{"formula": "monoclinic ZrO2", "sg": "P21/c", "case": "N on O's site next to interstitial H, charge +1, spin 1/2, on the O site with 3 Zr at a mean 2.09 Å, about C1 symmetry, nucleus: Zr with 6 O at 2.10 to 2.22 Å, 1 N at 2.22 Å and 1 H at 2.38 Å, 2.22 Å from the atom with the most spin", "xc": "hybrid DFT (HSE06)", "remark": "this charge is never the stable one; the isotropic part is numerically unsure by about 3 MHz; the isotropic part lacks core polarization", "a_iso(⁹¹Zr) [MHz]": 4.24}
{"formula": "HfZrO4", "sg": "Pc", "case": "Ga on Hf's site, polar orthorhombic phase, Hf and Zr in alternate (001) planes, charge +1, spin 1, about C1 symmetry, nucleus: Zr with 7 O at 2.02 to 2.35 Å, 2.35 Å from the atom with the most spin", "xc": "PBEsol on HSE06 geometries", "remark": "a lower, rearranged state exists; the isotropic part is numerically unsure by about 3 MHz; the isotropic part lacks core polarization", "a_iso(⁹¹Zr) [MHz]": 3.55}